Calculations on a B interstitial in zinc-blende Si0.5Ge0.5 (an ordered alloy, charge -1, Cs symmetry, local vibrational mode: the 4th highest of 5 found about its light atoms, in a phonon gap) with r²SCAN (remark: its lab check passed, but had no case like this; the defect has a further local mode, which wasn't calculated; may depend on the cell's size and k-points) yield a Δω_harm (¹¹B→¹⁰B at defect B) of 1.5 1/cm.
Calculations on the reaction aniline → NHPh* + H* (by N-H scission, with further changes of bonds) on bare C54-TiSi2(001) (1.57 nm² cell) with r2SCAN+rVV10 (remark: this method missed its lab check on barriers; other bonds change too; the slab has a lower form) yield a TS energy relative to separated reactants of -0.71 eV.
Calculations on Si-doped, O-deficient polar orthorhombic Pca2_1 ZrO2 with Si on 3.12% of cation sites and uncompensated vacancies on 3.12% of O sites (fully relaxed at zero stress, one Zr31SiO62 special quasirandom structure, uniform switching path that exchanges the polar and spacer layers) with HSE06 on r2SCAN+rVV10 geometries (remark: not checked against measurements) yield an energy barrier for polarization reversal of 40.2 meV per formula unit.
Calculations on a lone Ir adatom on Ir(111) capped with one pseudomorphic Cu monolayer with r2SCAN+rVV10 (remark: this method missed its lab check on metal adatoms; the added element's arrangement is assumed) yield a ΔE_ads from the free atom (negative = exothermic) of -4.787 eV.
With ωB97X-D3(BJ), we obtain for the WOCl3···SiH3Cl product complex formed by gas-phase abstraction from WOCl4 by SiH3 (spin-1/2 state) a W–Cl distance (bond broken in the reaction) of 2.61 Å, a Mayer bond order (MBO) of the W–Cl bond cleaved during the reaction of 0.35, a r_Si–Cl (bond formed during the reaction) of 2.12 Å and a Mayer bond order of the Si–Cl bond formed in the reaction of 0.92.
Calculations on an O atom (bonded to 2 In and 1 Ga at 1.88 to 2.16 Å) in InGaZnO4 (amorphous) (defect-free quenched configuration #5) with r2SCAN with semicore states (remark: such values missed their lab check; a learned potential made the glass) yield a ¹⁷O C_Q of 4.39 MHz.
Calculations on Ta3Br7 (No. 64) with RPBE//rev-vdW-DF2 (remark: not checked against measurements) yield an enthalpy of formation at 298 K from solid Ta and Br2 gas at 1 bar (harmonic approximation) of -0.826 eV per atom.
With LAK on r2SCAN geometries, we obtain for an O atom (bonded to 3 In; 2.87 Å from the defect) at interstitial H (charge +1; as a hydroxyl; nearest metals In at 2.6 Å, In at 2.7 Å, In at 2.8 Å, In at 2.9 Å and In at 3.1 Å) in In2O3 (amorphous) (remark: such values missed their lab check; a learned potential made the glass) a ¹⁷O C_Q of 4.46 MHz.
Calculations on Mg on Si's site next to P on Si's site in alpha-quartz SiO2 (P3221) (charge 0, spin 1/2, about C1 symmetry, nucleus: O with 1 Si at 1.65 Å and 1 Mg at 1.99 Å, with the most spin) with HSE06 (remark: HSE06, which gave the structure, may spread the hole too far) yield a principal component of A(¹⁷O) with the smallest absolute value of 73.4 MHz, an intermediate-magnitude principal value of the ¹⁷O hyperfine tensor of 74.5 MHz, an oxygen-17 hyperfine interaction tensor eigenvalue farthest from zero of -273 MHz and a core correction A_1c to the ¹⁷O Fermi-contact hyperfine coupling of 96.4 MHz.
Calculations on substitutional Ru on the Ga site in wurtzite GaN (dopant-favourable growth limit, (Δμ_Ru, Δμ_Ga) = (-0.79, -0.27) eV with respect to the elements) with r2SCAN with HSE06 band edges (remark: an unsure finite-size correction; not checked against measurements) yield a ΔE_f(q = +3) with the Fermi energy at the VBM of 1.88 eV.
With transition-state theory on rev-vdW-DF2, we obtain for Pt/β-Mo2N(001) (single adatom, clean surface) (remark: the same calculation in r2SCAN+rVV10 missed its lab check on barriers) a hopping rate per path in the easiest direction at 25 °C of 3e-17 s⁻¹, a hopping rate per path in the easiest direction at 100 °C of 2.1e-11 s⁻¹, a hopping rate per path in the easiest direction at 250 °C of 9.2e-05 s⁻¹ and a hopping rate per path in the easiest direction at 400 °C of 0.45 s⁻¹.
With LAK with a full core hole on r2SCAN geometries, we obtain for an O atom (of a hydroxyl; neighbours Zn at 1.94 Å (which has 4 O), In at 2.06 Å (5 O); H at 0.979 Å; 0.98 Å from the defect) at interstitial H (charge +1; as a hydroxyl; nearest metals Zn at 2.5 Å, Zn at 2.5 Å, Zn at 2.5 Å, In at 2.6 Å and In at 2.7 Å) in amorphous In-Ga-Zn oxide (In:Ga:Zn = 2:1:2) (1 eV broadening, energy scale calibrated to ZnO's measured peak) (remark: not checked against measurements; a learned potential made the glass; the structure isn't a minimum in HSE06) a peak absorption cross section at the oxygen K edge (1st peak out of 3) of 1.11 Mb, a maximum cross-section σ_max of O K-edge absorption peak 2 of 3 of 0.97 Mb and a maximum cross-section of the 3rd of 3 peaks in the O K-edge absorption spectrum of 0.68 Mb.